First-principles data

| formula | case | method | remark | result |
|---|---|---|---|---|
| rutile (titanium dioxide) | v_O, overall spin moment 0 μB when the defect charge is +2, 1 μB when it is +1 | DD-r²SCAN | depends on the cell's size; the host also self-traps holes; such values missed their lab check | vertical emission energy for recombination of a valence band hole with the defect in charge state +1 2.28 eV |
| Zn2SnO4 (P4122) with H on 3.12% of the O sites (1.5×10²¹ cm⁻³) | periodic array of neutral dopants, site beside 3 Zn and 1 Sn, at the undoped r2SCAN lattice, site symmetry 1, no spin-orbit coupling | TASK on r²SCAN geometries | not checked against measurements | change in VBM energy due to doping, with the host atom cores as reference -0.047 eV; spectral weight retained by the valence band edge 89 %; H share of the VB edge 0.0 %; doping-induced conduction band edge shift (aligned at the host cores) 0.165 eV; retained spectral weight at the conduction band minimum (CBM) 94 %; fraction of the conduction band edge state on hydrogen 2.4 % |
| 4H-SiC(0001), with one OH on each top Si atom | ordered monolayer of the aminosilane C10H12F5NSi (O-H* + R-SiMe2(NMe2) → O-SiMe2R* + HNMe2, R = pentafluorophenyl), grafting density 2.04 molecules/nm², 1 per simulation cell | rev-vdW-DF2 | this kind of calculation missed its lab check; on the hexagonally stacked one of this polytype's two terraces; such tilts were far too large | chain tilt θ_t away from the perpendicular to the surface 60 ° |
| hydroxylated wurtzite ZnO(0001) (5.6 bridging OH/nm²) | surface O atom (bonded to Zn, and to Ta of the adsorbate; accepting an H bond from O; 0.6 Å above the adsorbate-free surface's top heavy atom) beside reacted TaCl5 (split into Cl4Ta (on O and Zn) and Cl (on Zn)), at a coverage of 0.92/nm² | r²SCAN+rVV10 | the slab has an unscreened polarization field; other products may be lower | r(O-Zn) 1.96 Å; O(surface)-Ta(adsorbate) bond distance 1.81 Å; H-to-acceptor distance in the hydrogen bond received from oxygen 1.80 Å |